Simulation summary

compound	symmetry	case	theory	remark	result
monoclinic ZrO2(-111) bearing 4.5 bridging OH per nm² (hydroxylated)	-	reaction O-Zr(OtBu)3* + H2O → O-Zr(OH)(OtBu)2* + tBuOH (co-reactant's ligand exchange; following O-H* + Zr(OtBu)4 → O-Zr(OtBu)3* + tBuOH; the grafted Zr is bonded to two O of the surface), calculated in a cell of 1.33 square nanometers	HSE06-D3(BJ)//r²SCAN+rVV10	-	theoretical initial band gap Eg of the thin slab with its surface states 5.48 eV; highest occupied level of the slab relative to the vacuum level before the reaction -6.69 eV; position of the initial slab's lowest empty electronic state relative to E_vac -1.22 eV; theoretical E_LUMO − E_HOMO of the thin slab in the TS configuration (surface states counted) 5.44 eV; theoretical final-state band gap Eg of the thin slab (with surface states, without any gas-phase product) 5.50 eV; vacuum-aligned highest occupied eigenvalue of the slab in the final state without any gas-phase product -6.73 eV
F2 adsorbed on Ge(100)-(2×1), with one OH and one H on each dimer, and every OH on the same side of the row	-	coverage 0.78 per nm², reacted: split into 2 × F (on Ge), 1 F-F bond opened	r²SCAN+rVV10	not checked against measurements	ΔE_ads, reactive, from the gas phase (exothermic < 0) -6.52 eV
gaseous GaMe2(SiMe3)	-	name: dimethyl(trimethylsilyl)gallium	CCSD(T)//ωB97X-D3(BJ)	not checked against measurements	vertical ionisation energy (VIE) 8.37 eV; adiabatic IP 7.53 eV; electron affinity (adiabatic) 0.26 eV; negative-ion vertical detachment energy 0.91 eV
β-Ga2O3 (C2/m) with Re on 8.33% of the Ga sites (3.2×10²¹ cm⁻³)	-	periodic array of neutral dopants, site beside 6 O, at the undoped r2SCAN lattice, no spin-orbit coupling	r2SCAN meta-GGA	not checked against measurements; one dopant per cell can't show mixed charge states; dopant states pin the Fermi level, so the carrier count is an estimate	free electrons per dopant 0.13
ZnSe	-	Ag-on-Zn substitution, M_tot = 1 μ_B at q = 0, M_tot = 0 μ_B at q = -1	HSE06 + one-dimensional multiphonon theory	from an extrapolated curve; such values missed their lab check badly, and real capture can be far faster	hole-capture cross section of the -1 charge state at 300 K, direct multiphonon process 1.7e-14 cm²; hole-capture cross section of the -1 charge state at 150 K, direct multiphonon process 5.7e-15 cm²; hole-capture cross section of the -1 charge state at 450 K, direct multiphonon process 2.9e-14 cm²; hole trapping coefficient at 300 K via direct multiphonon emission, trap charge state -1 prior to capture 2e-07 cm³/s; thermal activation energy of σp near 300 K, hole capture by the defect in charge state -1 0.04 eV
RuO2	P42/mnm	rutile-type structure, in shear on (110) along [001], other stresses relaxed	r2SCAN meta-GGA	run without spin, though a magnetic state lies lower at the highest stress	volume strain εV under 1.4% applied shear strain 0.0 %; volume strain εV under 3.5% applied shear strain 0.0 %; volume strain εV under 7% applied shear strain 0.0 %; volume strain εV under 10.5% applied shear strain 0.0 %; volume strain εV under 14% applied shear strain 0.1 %; volume strain εV under 17.5% applied shear strain 0.1 %
MgO	Fm-3m	Na on Mg's site next to Na on Mg's site, charge 0, spin 1, about D2h symmetry, nucleus: Mg with 6 O at 2.07 to 2.19 Å, 2.19 Å from the atom with the most spin, mean of 4 alike	DD-PBE0 on HSE06 geometries	HSE06, which gave the structure, may spread the hole too far	²⁵Mg nuclear quadrupole coupling constant 4.51 MHz; net spin within the atom's Voronoi cell -0.005 electrons
gaseous SeH(NMe2)	-	name: (dimethylamido)hydridoselenium	G0W0@ωB97X-D3(BJ)//ωB97X-D3(BJ)	-	binding energy of occupied level 7, counted from the highest, with levels of like energy grouped 15.6 eV; binding energy of occupied level 8, counted from the highest, with levels of like energy grouped 16.1 eV; binding energy of occupied level 9, counted from the highest, with levels of like energy grouped 19.8 eV
non-crystalline In-Ga oxide of metal composition In:Ga = 3:1	-	O atom (bonded to 3 In and 1 Ga at 2.02 to 2.64 Å), quenched structure 5, no defects	r²SCAN with semicore states	such values missed their lab check; a learned potential made the glass	NQCC C_Q for ¹⁷O 2.63 MHz
intermediate of the gas-phase protolysis Rh(hfac)(CO)2 + (CH3)2NNH2 → Rh(CH3N(CH3)NH)(CO)2 + Hhfac	-	singlet, whose only reacting bonds are the old H-N and the new Rh-N; Hhfac: hexafluoroacetylacetone (enol), hfac: hexafluoroacetylacetonate	ωB97X-D3(BJ)	-	scissile Rh–O bond distance 4.08 Å; Mayer bond order of the Rh–O bond broken in the reaction 0.00; scissile H–N bond distance 1.06 Å; Mayer bond order of the H–N bond broken in the reaction 0.86; Rh-N bond distance (bond that forms during the reaction) 2.04 Å; Mayer bond order of the new Rh–N bond made by the reaction 0.85
Al(CH3CH(CH2)CH3)2* + ZrCl4* → Al(CH3CH(CH2)CH3)2Cl* + ZrCl3* at the Al-terminated D0_23-type ZrAl3(110) surface	-	-	rev-vdW-DF2	this method puts whole depositions too far uphill	energy of reaction with all species adsorbed separately 0.60 eV
Si	-	substitutional H, q = +1, off-site relaxation to a geometry resembling H_i + neighboring vacancy	PBEsol (partly with r²SCAN force constants) + T-matrix	not checked against measurements; from a small supercell, whose images affect the defect strongly; rough, as an atom is too loosely held to be harmonic; sensitive to a small gap between the defect's levels	lowest resonance frequency of phonon scattering from scattering phase shifts, sharp and broad resonances alike 1.2 THz